* amorphous Si3N4 surface terminated with 4.3 NH2 and 4.3 NH per nm², etch step (*N)3SiF + HCl(g) → (*N)2SiClF + *NH (HCl breaking the Si-N back bond), at the Si that starts bonded to F at 1.60, N at 1.73, N at 1.76 and N at 1.78 Å, whose 1.73 Å bond breaks, 1.16 nm² cell: transition-state theory on RPBE//r2SCAN+rVV10 (remark: r2SCAN+rVV10 missed its lab check on barriers; a higher saddle may lie on the way; a lower path may exist; its edge-sharing tetrahedra may be unusually reactive; one patch of a glass that a learned potential made; one site of one small amorphous model; the surface is metastable, as it has a lower form) log10 of the forward rate per vacant site (s⁻¹) from the gas at a reactant partial pressure of 1 Torr and 250 °C -8.6, log10 of the forward rate per vacant site (s⁻¹) from the gas at a reactant partial pressure of 1 Torr and 600 °C -4.3
* ordered GeSe0.25S0.75 (space group P-1), Ag_{i} center, an ordered alloy, with the pure elements as reservoirs: DFT-HSE06 (remark: a lower state may be missing; not checked against measurements) formation energy for E_F in the middle of the band gap 1.22 eV, equilibrium charge state for a mid-gap Fermi level 1 e, formation energy at the VBM for charge state +1 0.40 eV, formation energy at the VBM for charge state -1 2.75 eV
* indium gallium oxide (amorphous, 1 In per 5 Ga), O atom (bonded to 3 Ga; 3.76 Å from the defect) at interstitial H (charge +1; as a hydroxyl; nearest metals Ga at 2.5 Å, In at 2.6 Å, Ga at 2.6 Å, In at 2.6 Å and Ga at 2.7 Å): LAK on r2SCAN geometries (remark: such values missed their lab check; a learned potential made the glass) C_Q (e²qQ/h) of ¹⁷O 6.33 MHz
* polar o-phase (Pca21) HfO2 (001) film with 6 layers of metal ions and vacuum on both sides, polar axis c, 1×2 cell, with 2 × (OH⁻ added on the positive face and H⁺ added on the negative face), doped with 1 Ta for Hf and 1 N for O per 52 Å² cell, dopants in the outermost cation layer at the polarization's negative face: r2SCAN+rVV10 (remark: not checked against measurements; sensitive to the arrangement of H; the k-mesh can miss a band edge) electron affinity of the positive polar surface 2.65 eV
* the gas-phase ion-pair formation e⁻ + ZrCl3(NCO) → ZrCl3⁺ + NCO⁻ + e⁻: CCSD(T)//ωB97X-D3(BJ) (remark: not checked against measurements) thermochemical threshold at 0 K 9.37 eV
* ZnO, Pb_{Zn} center, neutral: DFT-PBEsol shortest Pb–O distance around Pb (×3) 2.27 Å, Pb–O stretching force constant for the 3 nearest O neighbors 6.6 eV/Å², separation between lead and its 4th closest neighboring oxygen atom 2.37 Å, k_stretch(Pb–O) for the 4th nearest O 4.2 eV/Å²
* O-vacancy defect near the interface of an amorphous La2O3 film on amorphous HfO2, 1.2 Å into the amorphous La2O3 from interface 1, at a site bonded to 1 Hf + 3 La: HISS (remark: one site in one model; shallow levels aren't counted; includes a wider rearrangement of the stack; a lower structure may be missing) equilibrium charge state for E_F = E_VBM of a-La2O3 2 e, charge state of lowest formation energy at the conduction band minimum of amorphous La2O3 -2 e
* Si, (Te_{Si}–Te_{Si}) defect complex, net spin 1 μB at charge +1 and 0 μB at charge 0: DFT-HSE06 (remark: depends on the cell's size; such values missed their lab check) relaxation energy in charge state +1, from the equilibrium geometry of charge state 0 0.02 eV, Huang–Rhys factor S for relaxation in charge state +1 from the geometry of charge state 0 1.1, effective vibrational energy ħΩ of the charge +1 state along the +1/0 configuration coordinate 13 meV, relaxation energy in charge state 0, from the equilibrium geometry of charge state +1 0.01 eV, Huang–Rhys factor S for relaxation in charge state 0 from the geometry of charge state +1 1.1, effective vibrational energy ħΩ of the charge 0 state along the +1/0 configuration coordinate 13 meV
* SiBr2N(CH3)2* decomposition to N(CH3)2* and SiBr2* over the Si-terminated (210) facet of HfSi (lattice parameters ordered b < c < a): harmonic transition-state theory on RPBE//rev-vdW-DF2 (remark: the barrier may be far too high, as the path may not begin at the reactant's lowest pose) log10 of the site-normalized backward rate constant in s⁻¹ at unit coverages, 300 °C -1.1
* Ta(NtBu)(NEt2)3 adsorbed on bare GaN(10-10), coverage 0.55 per nm², intact: ωB97M-V//r2SCAN+rVV10 (remark: not checked against measurements; partly dissociated, with a bond stretched by over 18%) adsorption energy, defined as E(adsorbate/surface) − E(surface) − E(free adsorbate) -4.06 eV
* gallium zinc oxide (amorphous, 1 Ga per 5 Zn), O atom (neighbours Zn at 1.87 Å (which has 3 O), Zn at 1.93 Å (4 O), Zn at 1.98 Å (4 O), Zn at 2.29 Å (4 O); 2.61 Å from the defect) at interstitial H (charge -1; as H on metal; nearest metals Zn at 1.7 Å, Zn at 1.7 Å, Ga at 2.9 Å, Zn at 3.2 Å and Zn at 3.2 Å): r2SCAN ΔSCF (remark: not checked against measurements; a learned potential made the glass; usually not the lowest form at this charge; without the cell's charged background, about 0.2 eV higher per unit of positive charge) ΔE_B(O 1s) with respect to the pristine-film O average -0.32 eV
* Sn_Mg-doped MgZnO2 (Pmc21) at 6.25% site fraction, 1.3×10²¹ Sn/cm³, ordered alloy, periodic array of neutral dopants, at the undoped r2SCAN lattice, no spin-orbit coupling: LAK on r2SCAN geometries (remark: not checked against measurements; the conduction band edge is ill-defined) ΔE of the lowest split CBM level (doped minus undoped) -1.487 eV, unfolded spectral weight of the lowest component of the split conduction band minimum 32 %, ΔE_C on doping, 2nd-lowest sublevel of the split edge 0.548 eV, spectral weight carried by the second-lowest level arising from the conduction-band-edge splitting 65 %
* Na on Ti's site in amorphous TiB2, mean over sites: DFT-r2SCAN (remark: not checked against measurements; a learned potential made the glass; some hops end in hardly any well; sites were chosen for an easy hop of the host's atom) vacancy exchange barrier with a neighboring Ti vacancy 0.64 eV, E_a(vacancy hop) − E_a(Ti self-hop), from barrier difference minus vacancy binding -1.29 eV
* amorphous 10:1:1 indium-gallium-zinc oxide, O atom (neighbours In at 2.05 Å (which has 5 O), In at 2.11 Å (5 O), In at 2.12 Å (6 O)), defect-free, quenched sample 7, 1 eV broadening, energy scale calibrated to ZnO's measured peak: LAK with a full core hole on r2SCAN geometries (remark: such values missed their lab check; a learned potential made the glass) O K-edge absorption threshold (taken at a cross-section of 0.25 Mb) 530.67 eV, normalized first moment of the O K-edge XAS spectrum over 528–548 eV 538.22 eV, photon energy of the 1st of 4 absorption maxima at the oxygen K edge 533.8 eV, O K-edge photoabsorption peak location (no. 2 of 4) 537.2 eV, oxygen K-edge NEXAFS peak position (3rd peak out of 4) 539.3 eV, position of the 4th of 4 absorption peaks at the O K edge 543.4 eV
* indium gallium oxide (amorphous, 3 In per 1 Ga), Ga atom (bonded to 4 O; 3.29 Å from the defect) at an O vacancy with one H 2.6 Å away (charge -1; as H on metal; the missing O was bonded to 3 In; the metals nearest to the vacant site are In at 1.6 Å, In at 2.2 Å, In at 2.5 Å, In at 2.8 Å and Ga at 3.0 Å): DFT-r2SCAN (remark: such values missed their lab check; a learned potential made the glass; it may ionize in a larger cell; metals trap two of the electrons, and in HSE06 such forms are almost never as stable as charge +1) quadrupole interaction constant C_Q of the ⁷¹Ga nucleus 17.1 MHz, EFG asymmetry parameter η 0.33
* reaction Ni(tmeda)* → Ni(CH3N(CH2)CH2CH2N(CH3)CH3)* + H* on Al-terminated NiAl(100), tmeda: tetramethylethylenediamine: harmonic transition-state theory on optB88-vdW//rev-vdW-DF2 (remark: the same calculation in rev-vdW-DF2 missed its lab check on barriers; the barrier may be too low, as DFT didn't follow the whole path) log₁₀ of the forward rate constant k_f (s⁻¹) at 200 °C 1.3, log₁₀ of the forward rate constant k_f (s⁻¹) at 300 °C 3.3, log₁₀ of the forward rate constant k_f (s⁻¹) at 400 °C 4.8, log10 of the site-normalized backward rate constant in s⁻¹ at unit coverages, 300 °C -4.8
* Ge(100)-(2×1), with one H on each dimer atom, ordered monolayer of the alkene C9H10 (Ge-H* + R-CH=CH2 → Ge-CH2CH2R*, R = benzyl), 3.13 molecules per nm², 2 per cell: optB88-vdW on rev-vdW-DF2 geometries (remark: this kind of calculation missed its lab check; such changes were mostly too negative) coating-induced vacuum level shift without band bending -0.67 eV
* indium gallium oxide (amorphous, 2 In per 1 Ga), O atom (bonded to 2 In and 1 Ga; 2.91 Å from the defect) at an O vacancy holding two H (charge +2; as one H on metal and a hydroxyl; the missing O was bonded to 2 In and 2 Ga; nearest metals Ga at 1.8 Å, Ga at 1.9 Å, In at 2.7 Å, In at 3.2 Å and Ga at 3.5 Å): DFT-r2SCAN (remark: not checked against measurements; a learned potential made the glass; includes a lasting rearrangement of the glass; without the cell's charged background, about 0.2 eV higher per unit of positive charge; with the core hole its sign may differ) initial-state O 1s core-level binding energy shift relative to the O average in the defect-free film 0.32 eV, O 1s binding energy shift in the initial-state approximation, relative to the same atom without the defect 0.04 eV
* AlN, (Be_{Al}–Zr_{Al}) defect complex, charge +1, spin 1/2, about C1 symmetry, nucleus: Be with 3 N at 1.68 to 1.72 Å, part of the defect, 2.61 Å from the atom with the most spin: PBEsol on HSE06 geometries A_iso(⁹Be) -0.79 MHz, ⁹Be dipolar HFC constant A_dip (A∥ = A_iso + 2A_dip) -0.40 MHz, C_Q(⁹Be) 1.89 MHz, N↑ − N↓ in the atom's Voronoi cell 0.007 electrons
* reaction NiCp(NO)* + H* → Ni(NO)* + CpH* on Ni(111): r2SCAN+rVV10//rev-vdW-DF2 (remark: the same calculation in rev-vdW-DF2 missed its lab check; the path's real top is probably higher; only an estimate, as no saddle converged) ΔE‡ from the separately adsorbed reactants 1.29 eV
* Pt(110) without adsorbates, recoil ejection of Pt from the surface, kick along the outward normal to the Pt atom, which has 7 Pt-Pt bonds to the surface and is outermost, 0.87 nm² cell at 0 K, one trajectory after a recoil of 6.973 eV: r2SCAN molecular dynamics E_⊥(Pt) at t = 22.17 fs 6.10 eV, E_⊥(Pt) at t = 41.23 fs 4.95 eV, E_⊥(Pt) at t = 67.28 fs 3.59 eV, E_⊥(Pt) at t = 98.28 fs 2.45 eV, E_⊥(Pt) at t = 128.06 fs 1.69 eV, E_⊥(Pt) at t = 176.06 fs 0.95 eV
* surface reaction Rh(C2H4)2_ads → Rh(C2H4)_ads + C2H4_ads over Rh(100): RPBE//rev-vdW-DF2 activation barrier relative to the adsorbed reactant 0.17 eV
* otherwise clean InN(10-10) surface, reaction H2O(g) + H* → OH* + H2(g) (exchange with a surface group; the molecule's H atom bonds to the surface group's H atom, and the rest of the molecule stays on the surface) at a surface In atom, 1.61 nm² cell: transition-state theory on HSE06-D3(BJ)//r2SCAN+rVV10 (remark: not checked against measurements) log10 of the rate in s⁻¹ per unoccupied site for gas-phase reactant at 1 Torr crossing the barrier at 400 °C 2.1, log10 of the rate in s⁻¹ per unoccupied site for gas-phase reactant at 1 Torr crossing the barrier at 550 °C 2.3, log10 of the rate in s⁻¹ per unoccupied site for gas-phase reactant at 1 Torr crossing the barrier at 700 °C 2.5, log10 k_ads→TS (k in s⁻¹) at 400 °C 6.3, log10 k_ads→TS (k in s⁻¹) at 550 °C 7.5, log10 k_ads→TS (k in s⁻¹) at 700 °C 8.4
* entrance-channel complex of the gas-phase RhCl(PF3) + SiHCl3 → RhH(SiCl3)Cl(PF3) oxidative addition, triplet: ωB97X-D3(BJ) d(Si–H) for the bond broken by the reaction 1.46 Å, Si–H Mayer BO (bond cleaved in the reaction) 0.96, Rh-Si internuclear distance for the bond formed in going from reactants to products 3.17 Å, bond order (Mayer) of the Rh–Si bond formed on going from reactants to products 0.04, Rh-H internuclear distance for the bond formed in going from reactants to products 3.72 Å, bond order (Mayer) of the Rh–H bond formed on going from reactants to products 0.00
* Ir24Ta36N40 as a non-crystalline solid, melt-quenched, atoms at rest: LDA + Kubo-Greenwood on PBEsol geometries (remark: the same calculation in r2SCAN missed its lab check on glasses; the true value may be far higher, owing to localization; its elements have begun to separate, so it may depend on the cell's size; a learned potential made the glass) residual electrical resistivity ρ_res 370 uOhm cm
* baddeleyite-type HfO2, (In_{Hf}–Ti_{Hf}) defect complex, charge 0, spin 1/2, about C1 symmetry, nucleus: Hf with 7 O at 2.03 to 2.24 Å, 3.94 Å from the atom with the most spin: r2SCAN on HSE06 geometries (remark: a lower, rearranged state exists) N↑ − N↓ in the atom's Voronoi cell -0.001 electrons
* gallium zinc oxide (amorphous, 2 Ga per 1 Zn), O atom (bonded to 2 Ga and 1 Zn; 3.84 Å from the defect) at an O vacancy holding one H (charge -1; as H on metal; the missing O was bonded to 3 Ga; nearest metals Ga at 1.5 Å, Ga at 1.7 Å, Ga at 2.1 Å, Zn at 3.6 Å and Ga at 3.6 Å): DFT-r2SCAN (remark: not checked against measurements; a learned potential made the glass; metals trap two of the electrons; without the cell's charged background, about 0.2 eV higher per unit of positive charge; with the core hole its sign may differ) initial-state O 1s core-level binding energy shift relative to the O average in the defect-free film -0.69 eV, O 1s binding energy shift in the initial-state approximation, relative to the same atom without the defect -0.06 eV
* gaseous CH3CHFCH3, name: 2-fluoropropane: binary-encounter-Bethe (BEB) theory on G0W0 levels//ωB97X-D3(BJ) (remark: this method missed its lab check) maximum total electron-impact ionization cross section 9.35 Å²
* amorphous 2:3:1 indium-gallium-zinc oxide, O atom (bonded to 2 Ga and 2 Zn; 3.40 Å from the defect) at an O vacancy (charge +2; the missing O was bonded to 2 In and 2 Zn; nearest metals In at 1.8 Å, Zn at 2.0 Å, Zn at 2.3 Å, In at 3.0 Å and Ga at 3.3 Å): DFT-r2SCAN (remark: such values missed their lab check; a learned potential made the glass) C_Q (e²qQ/h) of ¹⁷O 2.95 MHz, EFG asymmetry parameter η 0.29
* cubic BAs (space group F-43m), Mo on B's site, neutral, 1 unpaired electron: r2SCAN + T-matrix and Boltzmann transport (remark: this method missed its lab check; leaves out scattering by the defect's spin or reorientation; rough, as its electronic state depends on the k-points) lattice thermal conductivity at 300 K for a defect concentration of 1 × 10¹⁷ cm⁻³ 1410 W/m-K, lattice thermal conductivity (LTC) with 1 × 10^18 defects/cm^3 at T = 300 K 1150 W/m-K, lattice heat conductivity for 1 × 10¹⁹ defects per cubic centimeter at 300 K 479 W/m-K, lattice thermal conductivity κ_L (300 K, 1e20 defects/cm³) 122 W/m-K, lattice thermal conductivity at 300 K for a defect concentration of 1 × 10²¹ cm⁻³ 37.8 W/m-K
* near-interface V_O at the 4H-SiC(1-100)/SiO2 interface, 0.4 Å into the amorphous SiO2 from interface 1, at a site bonded to 2 Si: TASK (remark: one site in one model; the same calculation in HSE06 missed its lab check) effective electron correlation energy, U_eff, of the defect in charge state +1 -0.38 eV
* aqueous wet-etch step in which two HF together break the Sn-O bond of the SnO2 model Sn(OH)3-OSn(OH)3, 3 further explicit waters, etchant at 1 mol/L, its parts already together, a path on which the metal first binds the new group: r2SCAN-D4/SMD//B3LYP-D4 (remark: this method missed its lab check; includes the metal's uptake of water; the metal may hold too few waters; forms with a further bridge, which can be much lower, were left out) relative free energy of the product complex (PC) at 25 °C, with the sum of the isolated reactants set to zero -145.9 kJ/mol